Simulation summary

Formula  Space group  Theory  Bulk modulus under hydrostatic pressure [GPa]
HfC₂N₄  Pbcn, #60  r²SCAN, under hydrostatic pressure  18